rutile nickel fluoride, +0.8% biaxial strain in the (001) plane by PBEsol => lattice strain perpendicular to the (001) planes -0.733 %
molybdenum monoarsenide (MoAs) (I4₁md, no. 109), +1% biaxial strain in the (001) plane by PBEsol => lattice strain perpendicular to the (001) planes -1.119 %
CdSnSb2 (I-42d), -1.5% biaxial strain in the (001) plane by r²SCAN => lattice strain perpendicular to the (001) planes 1.773 %
InPS₄ (I4̄, no. 82), +2% biaxial strain in the (001) plane by PBE => lattice strain perpendicular to the (001) planes -2.030 %
Ru₄NbTaTi₂ (P4/mmm, no. 123), +2.4% biaxial strain in the (001) plane by PBEsol => lattice strain perpendicular to the (001) planes -3.084 %
NaFeAs (P4/nmm), +1.2% biaxial strain in the (001) plane by PBEsol => lattice strain perpendicular to the (001) planes -1.254 %
Ni₃Pt₂Fe (P4/mmm, no. 123), -1% biaxial strain in the (001) plane by PBEsol => lattice strain perpendicular to the (001) planes 1.313 %
In2GaAlP4 (P-4m2), +1% biaxial strain in the (001) plane by r²SCAN => lattice strain perpendicular to the (001) planes -1.009 %
MoGeSi (I4mm, no. 107), +1% biaxial strain in the (001) plane by PBEsol => lattice strain perpendicular to the (001) planes -0.411 %
Si5C2Ge3 (I-4m2), +1% biaxial strain in the (001) plane by PBE => lattice strain perpendicular to the (001) planes -0.720 %
TiZrBa₂O₆ (P4/mmm, no. 123), -3% biaxial strain in the (001) plane by PBEsol => lattice strain perpendicular to the (001) planes 1.924 %
Fe₂Si₃ (P4̄c2, no. 116), +2.25% biaxial strain in the (001) plane by PBEsol => lattice strain perpendicular to the (001) planes -1.556 %
Pd₆FeMn (P4/mmm, no. 123), -0.75% biaxial strain in the (001) plane by PBEsol => lattice strain perpendicular to the (001) planes 0.951 %
MgHgI4 (P-4m2), +1.5% biaxial strain in the (001) plane by PBE+D3(BJ) => lattice strain perpendicular to the (001) planes -2.007 %
Zr₃Hf₂O₁₀ (I4/mmm, no. 139), +3% biaxial strain in the (001) plane by PBE => lattice strain perpendicular to the (001) planes -0.946 %
Ca₂H₂ClBr (P4mm, no. 99), -3% biaxial strain in the (001) plane by PBE+D3(BJ) => lattice strain perpendicular to the (001) planes 5.844 %
Cd₂SSe (P4/mmm, no. 123), +1% biaxial strain in the (001) plane by PBEsol => lattice strain perpendicular to the (001) planes -0.723 %
SnSi₆C₇ (I4̄m2, no. 119), -1% biaxial strain in the (001) plane by PBE => lattice strain perpendicular to the (001) planes 0.692 %
MnFeNi2 (P4/mmm), -3% biaxial strain in the (001) plane by PBEsol => lattice strain perpendicular to the (001) planes 2.889 %
PbSi₄Ge₅ (I4̄m2, no. 119), -2% biaxial strain in the (001) plane by r²SCAN => lattice strain perpendicular to the (001) planes 1.441 %
layered perovskite Sr2RuO4 (I4/mmm), +0.8% biaxial strain in the (001) plane by PBE => lattice strain perpendicular to the (001) planes -0.570 %
Ni₂Fe₃ (P4/mmm, no. 123), +1.2% biaxial strain in the (001) plane by PBE => lattice strain perpendicular to the (001) planes -1.213 %
SnPbAg₂Te₄ (I4̄, no. 82), +0.8% biaxial strain in the (001) plane by PBEsol => lattice strain perpendicular to the (001) planes -1.179 %
NbRuPb₂O₆ (P4/mmm, no. 123), +1% biaxial strain in the (001) plane by PBE => lattice strain perpendicular to the (001) planes -0.600 %
Ti₂ZrPb₃O₉ (Pm, no. 6), +2.25% biaxial strain in the (001) plane by PBEsol => lattice strain perpendicular to the (001) planes -1.621 %
ZrHf₄N₅ (I4/m, no. 87), -1.6% biaxial strain in the (001) plane by r²SCAN => lattice strain perpendicular to the (001) planes 0.623 %
chalcopyrite copper indium diselenide (I4̄2d, no. 122), -0.75% biaxial strain in the (001) plane by PBEsol => lattice strain perpendicular to the (001) planes 0.989 %
layered perovskite potassium tetrafluoromanganate(II), +1% biaxial strain in the (001) plane by PBEsol => lattice strain perpendicular to the (001) planes -0.746 %
dimolybdenum nitride (Mo₂N) (I4₁/amd, no. 141), -1% biaxial strain in the (001) plane by PBEsol => lattice strain perpendicular to the (001) planes 1.023 %
MnRbTe₂ (I4̄m2, no. 119), -1.5% biaxial strain in the (001) plane by PBEsol => lattice strain perpendicular to the (001) planes 2.784 %
HfVCN (P4/mmm, no. 123), +2% biaxial strain in the (001) plane by PBE => lattice strain perpendicular to the (001) planes -0.634 %
Nb₂SrPbO₆ (P4/mmm, no. 123), -2.4% biaxial strain in the (001) plane by r²SCAN => lattice strain perpendicular to the (001) planes 1.682 %